Calculated properties

Q: What does HSE06 give for Si on C's site near the interface of nitrided SiO2 on the polar faces of 4H-SiC (3.1 Å into the 4H-SiC from interface 2, the C face, (000-1), of 4H-SiC against nitrided SiO2, at a site bonded to 4 Si) (remark: one site in one model)?
A: The net spin polarization N↑ − N↓ in charge state +1 is 1 μ_B, the shortest interatomic distance from the Si atom to a bonded neighbour, C, charge state +1 is 2.010 Å, the IAO charge on the silicon atom (q = +1) is 0.01 e and the Hirshfeld spin population of the most spin-polarized atom, C, charge state +1 is 0.51 μ_B.

Task: estimate the HSE06 result for N replacing Si near the interface of SiO₂ on Si(001) (1.4 Å into the Si from interface 2, at a site bonded to 4 Si) (remark: one site in one model).
Answer: net spin polarization N↑ − N↓ in charge state +1 0.00 μ_B, shortest interatomic distance from the N atom to a bonded neighbour, Si, charge state +1 1.813 Å and IAO charge on the nitrogen atom (q = +1) -1.03 e

Q: What does HSE06 give for an O vacancy with added H and F near the interface of SiO2 on Si0.75Ge0.25(001) strained to Si (0.3 Å into the Si0.75Ge0.25 from interface 1) (remark: one site in one model)?
A: The net spin polarization N↑ − N↓ in charge state +2 is 0.00 μ_B.

Task: estimate the HSE06 result for an N dangling bond (backed by two Si) with S in place of the N near the interface of SiO2 on Si3N4 (4.4 Å into the amorphous Si3N4 from interface 1) (remark: one site in one model).
Answer: net spin polarization N↑ − N↓ in charge state +2 0.00 μ_B, shortest interatomic distance from the S atom to a bonded neighbour, N, charge state +2 1.868 Å and IAO charge on the sulfur atom (q = +2) -0.07 e

Q: What does HSE06 give for substitutional nitrogen (N_O) near the interface in an amorphous Al₂O₃-on-InGaZn₄O₇ stack, both layers amorphous (6.4 Å into the amorphous InGaZn4O7 from interface 1, at a site bonded to 1 Ga + 1 In + 2 Zn) (remark: one site in one model)?
A: The net spin polarization N↑ − N↓ in charge state 0 is 1 μ_B, the shortest interatomic distance from the N atom to a bonded neighbour, Ga, charge state 0 is 1.984 Å, the IAO charge on the nitrogen atom (q = 0) is -0.82 e and the Hirshfeld spin population of the most spin-polarized atom, N, charge state 0 is 0.68 μ_B.

Q: What does HSE06 give for a regular Si atom (as a self-trapping site) near the interface of amorphous HfO2 on amorphous SiO2 (2.2 Å into the amorphous SiO2 from interface 1, at a site bonded to 4 O) (remark: one site in one model)?
A: The net spin polarization N↑ − N↓ in charge state 0 is 0.00 μ_B.

Q: What does HSE06 give for a Ga vacancy near the HfO₂/GaAs(110) interface (5.0 Å into the GaAs from interface 2, the lower (110) face of GaAs against HfO2, at a site bonded to 4 As) (remark: one site in one model; the defect moves or rebonds away from this site)?
A: The net spin polarization N↑ − N↓ in charge state +1 is 0.00 μ_B and the minimum As–As distance across the vacancy (q = +1) is 2.48 Å.

Q: What does HSE06 give for substitutional B on the Si site with added H near the Si₃N₄/Si(001) interface (0.7 Å into the Si from interface 1) (remark: one site in one model)?
A: The net spin polarization N↑ − N↓ in charge state -1 is 1 μ_B and the Hirshfeld spin population of the most spin-polarized atom, Si, charge state -1 is 0.49 μ_B.

Q: What does HSE06 give for C_O+H near the a-SiO₂/a-InGaZnO₄ interface (model 2) (3.4 Å into the amorphous InGaZnO4 from interface 2) (remark: one site in one model)?
A: The net spin polarization N↑ − N↓ in charge state -1 is 0.00 μ_B.

Task: estimate the HSE06 result for O on As's site near the interface of Al2O3 on As-terminated In0.5Ga0.5As(001) (7.3 Å into the In0.5Ga0.5As from interface 1, the upper As-terminated (001) face of In0.5Ga0.5As against Al2O3, at a site bonded to 2 Ga + 2 In) (remark: one site in one model).
Answer: net spin polarization N↑ − N↓ in charge state 0 1 μ_B, shortest interatomic distance from the O atom to a bonded neighbour, Ga, charge state 0 1.924 Å, IAO charge on the oxygen atom (q = 0) -0.77 e and Hirshfeld spin population of the most spin-polarized atom, Ga, charge state 0 0.32 μ_B

Q: What does HSE06 give for nitrogen on the oxygen site with added hydrogen near the interface of a-HfO₂ on a-In₂O₃ (5.5 Å into the amorphous In2O3 from interface 1) (remark: one site in one model; the passivant doesn't stay bonded at the defect)?
A: The net spin polarization N↑ − N↓ in charge state +6 is 0.00 μ_B.

Q: What does HSE06 give for an N vacancy near the interface of pseudomorphic Al₀.₅Ga₀.₅N on GaN(0001) (1.6 Å into the GaN from interface 1, the Ga face, (0001), of GaN against Al0.5Ga0.5N, at a site bonded to 4 Ga) (remark: one site in one model)?
A: The net spin polarization N↑ − N↓ in charge state +1 is 0.00 μ_B and the minimum Ga–Ga distance across the vacancy (q = +1) is 3.19 Å.

Task: estimate the HSE06 result for Al on Si's site near the interface of SiO2 on the polar faces of Al0.25Ga0.75N (1.7 Å into the amorphous SiO2 from interface 1, the metal face, (0001), of Al0.25Ga0.75N against SiO2, at a site bonded to 4 O) (remark: one site in one model).
Answer: net spin polarization N↑ − N↓ in charge state 0 1 μ_B, shortest interatomic distance from the Al atom to a bonded neighbour, O, charge state 0 1.696 Å, IAO charge on the aluminum atom (q = 0) 1.39 e and Hirshfeld spin population of the most spin-polarized atom, O, charge state 0 0.61 μ_B

Q: What does HSE06 give for an O vacancy near the interface of amorphous La2O3 on amorphous HfO2 (3.2 Å into the amorphous HfO2 from interface 2, at a site bonded to 3 Hf) (remark: one site in one model)?
A: The net spin polarization N↑ − N↓ in charge state -1 is 1 μ_B, the minimum Hf–Hf distance across the vacancy (q = -1) is 3.22 Å and the Hirshfeld spin population of the most spin-polarized atom, Hf, charge state -1 is 0.40 μ_B.

Task: estimate the HSE06 result for substitutional nitrogen (N_O) near the interface in an amorphous HfO₂-on-InGaZn₄O₇ stack, both layers amorphous (0.8 Å into the amorphous InGaZn4O7 from interface 2, at a site bonded to 1 Hf + 1 In + 2 Zn) (remark: one site in one model).
Answer: net spin polarization N↑ − N↓ in charge state 0 1 μ_B, shortest interatomic distance from the N atom to a bonded neighbour, Zn, charge state 0 1.929 Å, IAO charge on the nitrogen atom (q = 0) -0.96 e and Hirshfeld spin population of the most spin-polarized atom, N, charge state 0 0.72 μ_B

Task: estimate the HSE06 result for an arsenic vacancy with N added, close to the interface between Al₂O₃ and Ga-terminated GaAs(001) (1.7 Å into the GaAs from interface 1, the upper cation-terminated (001) face of GaAs against Al2O3) (remark: one site in one model).
Answer: net spin polarization N↑ − N↓ in charge state 0 0.00 μ_B, shortest interatomic distance from the N atom to a bonded neighbour, Ga, charge state 0 1.926 Å and IAO charge on the nitrogen atom (q = 0) -0.86 e